Calculated properties

DFT-r2SCAN predicts that interstitial Cu at the Σ3 (111)[1-10] symmetric tilt grain boundary in rock-salt TiN (one solute atom per 0.70 nm²) (remark: not checked against measurements) has a segregation energy of the most favorable segregation site, with respect to an interstitial site in bulk TiN (negative for binding) of -0.16 eV.